Calculated properties

harmonic transition-state theory on r2SCAN+rVV10//rev-vdW-DF2 gives C2H4_ads → CH2CH_ads + H_ads on silicon-terminated NbSi2(10-12) (remark: the same calculation in rev-vdW-DF2 missed its lab check on barriers) a log10 k_f(200 °C) in s⁻¹ of 4.3, a log10 k_f(300 °C) in s⁻¹ of 5.9, a log10 k_f(400 °C) in s⁻¹ of 7.0, a log10 of the reverse rate coefficient in s⁻¹ per surface site at 300 °C, for unit coverages of the reacting species of 2.6 and a common logarithm of the reaction probability per molecule striking the surface from the gas at 300 °C of -0.2.

harmonic transition-state theory on r2SCAN+rVV10//rev-vdW-DF2 predicts that the reaction RuO(tmm)* → RuO* + tmm* on Ru(0001) (tmm: trimethylenemethane) (remark: the same calculation in rev-vdW-DF2 missed its lab check on barriers) has a log10 k_f(200 °C) in s⁻¹ of 3.6, a log10 k_f(300 °C) in s⁻¹ of 5.3, a log10 k_f(400 °C) in s⁻¹ of 6.6 and a log10 of the reverse rate coefficient in s⁻¹ per surface site at 300 °C, for unit coverages of the reacting species of 6.6.

harmonic transition-state theory on optB88-vdW//rev-vdW-DF2 predicts that the reaction Rh(acac)(CO)2* + O* → Rh(acac)(CO)* + CO2* on Rh(111) precovered with 7.6 O per nm² (1.57 nm² cell, acac: acetylacetonate) (remark: the same calculation in rev-vdW-DF2 missed its lab check on clean surfaces' barriers; the layer rearranges into a higher form than its reference, and a lower one may exist; the search may have missed a lower arrangement of the layer; the barrier may be too low, as DFT didn't follow the whole path; DFT didn't follow the whole path; may be too fast, as any rise to the separated fragments isn't counted) has a log10 of the forward rate constant in site⁻¹ s⁻¹ at 200 °C and unit coverages of 3.8, a log10 of the forward rate constant in site⁻¹ s⁻¹ at 300 °C and unit coverages of 5.4 and a log10 of the forward rate constant in site⁻¹ s⁻¹ at 400 °C and unit coverages of 6.6.

harmonic transition-state theory on RPBE//rev-vdW-DF2 predicts that SiH3N(CH3)2_ads → SiH2N(CH3)2_ads + H_ads on silicon-terminated Mo3Si(110) has a log10 k_f(200 °C) in s⁻¹ of 10.3, a log10 k_f(300 °C) in s⁻¹ of 10.9, a log10 k_f(400 °C) in s⁻¹ of 11.3 and a common logarithm of the reaction probability per molecule striking the surface from the gas at 300 °C of 0.0.

harmonic transition-state theory on RPBE//rev-vdW-DF2 gives the reaction CHNH2* → NH2* + CH* on Al-terminated Al3Ta(110) a log10 k_f(200 °C) in s⁻¹ of 7.5, a log10 k_f(300 °C) in s⁻¹ of 8.6, a log10 k_f(400 °C) in s⁻¹ of 9.4 and a log10 of the reverse rate coefficient in s⁻¹ per surface site at 300 °C, for unit coverages of the reacting species of -2.0.

harmonic transition-state theory on RPBE//rev-vdW-DF2 predicts that the reaction MoO(acac)2(OH)* + H* → MoO(acac)2* + H2O* on Mo(110) (acac: acetylacetonate) (remark: only an estimate, as no saddle converged) has a log10 of the forward rate constant in site⁻¹ s⁻¹ at 200 °C and unit coverages of -1.3, a log10 of the forward rate constant in site⁻¹ s⁻¹ at 300 °C and unit coverages of 1.4, a log10 of the forward rate constant in site⁻¹ s⁻¹ at 400 °C and unit coverages of 3.2 and a log10 of the reverse rate coefficient in s⁻¹ per surface site at 300 °C, for unit coverages of the reacting species of 5.7.

harmonic transition-state theory on optB88-vdW//rev-vdW-DF2 gives the reaction Mo(CO)6* → Mo(CO)5* + CO* on Si-terminated tetragonal MoSi2(112) precovered with 15.7 Si per nm² (1.65 nm² cell) (remark: the same calculation in rev-vdW-DF2 missed its lab check on clean surfaces' barriers; the surface itself rearranges; the layer rearranges into a lower form than its reference; the barrier may be far too high, as the path may not begin at the reactant's lowest pose; the search may have missed a lower arrangement of the layer; the layer is metastable; the barrier may be far too high, as the top wasn't joined to the reactant; no saddle, as the path falls straight to the products) a log10 k_f(200 °C) in s⁻¹ of 6.0, a log10 k_f(300 °C) in s⁻¹ of 7.1, a log10 k_f(400 °C) in s⁻¹ of 7.8 and a log10 of the reverse rate coefficient in s⁻¹ per surface site at 300 °C, for unit coverages of the reacting species of 3.7.

harmonic transition-state theory on RPBE//rev-vdW-DF2 predicts that the reaction Al(CH3CH(CH2)CH3)3Cl* + Ti(N(CH3)2)2Cl* → Ti(CH3CH(CH2)CH3)(N(CH3)2)2Cl* + Al(CH3CH(CH2)CH3)2Cl* on Al-terminated γ-TiAl(110) (remark: may include the slab's own magnetism; a lower minimum lies just before the saddle) has a log10 of the forward rate constant in site⁻¹ s⁻¹ at 200 °C and unit coverages of -9.7, a log10 of the forward rate constant in site⁻¹ s⁻¹ at 300 °C and unit coverages of -6.0 and a log10 of the forward rate constant in site⁻¹ s⁻¹ at 400 °C and unit coverages of -3.3.

harmonic transition-state theory on RPBE//rev-vdW-DF2 predicts that the formation of MoOCl3* and Cl* from MoOCl4* on the Mo/N-terminated β-Mo2N(001) slab (remark: it probably has a faster way to split) has a log10 k_f(200 °C) in s⁻¹ of 11.9, a log10 k_f(300 °C) in s⁻¹ of 12.1, a log10 k_f(400 °C) in s⁻¹ of 12.2, a log10 of the reverse rate coefficient in s⁻¹ per surface site at 300 °C, for unit coverages of the reacting species of 5.1 and a common logarithm of the reaction probability per molecule striking the surface from the gas at 300 °C of 0.0.

harmonic transition-state theory on RPBE//rev-vdW-DF2 gives the dissociation of adsorbed Al(N(CH3)2)(Cp) into adsorbed Al(Cp) and N(CH3)2 fragments on the Al/Ni-terminated NiAl(110) surface a log10 k_f(200 °C) in s⁻¹ of 6.9, a log10 k_f(300 °C) in s⁻¹ of 8.0, a log10 k_f(400 °C) in s⁻¹ of 8.7 and a log10 of the reverse rate coefficient in s⁻¹ per surface site at 300 °C, for unit coverages of the reacting species of 9.1.

harmonic transition-state theory on RPBE//rev-vdW-DF2 gives the reaction CH3C(N)NH2* → CH3C(N)NH* + H* on Co(0001) a log10 k_f(200 °C) in s⁻¹ of 0.4, a log10 k_f(300 °C) in s⁻¹ of 2.5, a log10 k_f(400 °C) in s⁻¹ of 4.0 and a log10 of the reverse rate coefficient in s⁻¹ per surface site at 300 °C, for unit coverages of the reacting species of 4.5.

harmonic transition-state theory on rev-vdW-DF2 gives the reaction Ir(acac)3* → Ir(acac)2* + acac* on Ir(111) precovered with 1.2 acac per nm² (1.61 nm² cell, acac: acetylacetonate) (remark: this method missed its lab check on clean surfaces' barriers; the barrier may be far too high, as the path may not begin at the reactant's lowest pose; DFT didn't follow the whole path; may be too fast, as any rise to the separated fragments isn't counted) a log10 k_f(200 °C) in s⁻¹ of -0.5, a log10 k_f(300 °C) in s⁻¹ of 2.1 and a log10 k_f(400 °C) in s⁻¹ of 3.8.

harmonic transition-state theory on rev-vdW-DF2 predicts that the reaction Cu(hfac)(cod)* + O* → Cu(CF3C(O)CC(CF3)O)(cod)* + OH* on Cu(111) (cod: 1,5-cyclooctadiene, hfac: hexafluoroacetylacetonate) (remark: this method missed its lab check on barriers; the barrier may be too low, as DFT didn't follow the whole path) has a log10 of the forward rate constant in site⁻¹ s⁻¹ at 200 °C and unit coverages of 9.4, a log10 of the forward rate constant in site⁻¹ s⁻¹ at 300 °C and unit coverages of 10.0, a log10 of the forward rate constant in site⁻¹ s⁻¹ at 400 °C and unit coverages of 10.4 and a log10 of the reverse rate coefficient in s⁻¹ per surface site at 300 °C, for unit coverages of the reacting species of 7.3.

harmonic transition-state theory on optB88-vdW//rev-vdW-DF2 gives SiCl2N(CH3)2* → SiClN(CH3)2* + Cl* on the Si/Ti-terminated C54-TiSi2(131) surface (lattice parameters a < b < c) (remark: the same calculation in rev-vdW-DF2 missed its lab check on barriers; a reactant or product has no intact minimum) a log10 k_f(200 °C) in s⁻¹ of 12.6, a log10 k_f(300 °C) in s⁻¹ of 12.6 and a log10 k_f(400 °C) in s⁻¹ of 12.7.

harmonic transition-state theory on rev-vdW-DF2 predicts that the dissociation of SiH3N(C(CH3)(NCH3))(CH3)* into SiH2N(C(CH3)(NCH3))(CH3)* and H* on Co/Si-terminated CoSi(100) (remark: this method missed its lab check on barriers; it probably has a faster way to split) has a log10 k_f(200 °C) in s⁻¹ of 13.0, a log10 k_f(300 °C) in s⁻¹ of 13.1, a log10 k_f(400 °C) in s⁻¹ of 13.1, a log10 of the reverse rate coefficient in s⁻¹ per surface site at 300 °C, for unit coverages of the reacting species of 11.3 and a common logarithm of the reaction probability per molecule striking the surface from the gas at 300 °C of 0.0.